| Crystal | Case | Theory | Remark | Binding energy Eb of the phosphorus 2p3/2 level with respect to the vacuum level of the surface without adsorbates (calibrated to one measured line) [eV] |
|---|---|---|---|---|
| AlN(0001) with 0.75 F per top-layer Al atom | P atom (bonded to 3 H, and to Al of the surface) of intact adsorbed PH3, coverage = 1.00/nm2 | PBEsol ΔSCF on r²SCAN+rVV10 geometries | its lab check passed, but had no case like this; the slab has an unscreened polarization field; the slab's own field lowers the top's lines by roughly 0.55 eV against the substrate's; a bond of the surface opens | 137.15 |